bixbyite diindium trioxide, Mg(In)–Ge(In) pair, charge +1, spin 1/2, on the In site with 6 O at a mean 2.18 Å and the In site with 6 O at a mean 2.19 Å, about C1 symmetry, nucleus: In with 6 O at 2.14 to 2.27 Å, 4.59 Å from the atom with the most spin
functional: PBEsol on HSE06 geometries
remark: a lower, rearranged state exists
¹¹⁵In nuclear quadrupole coupling constant: 102 MHz
local spin population from Voronoi analysis: 0.004 electrons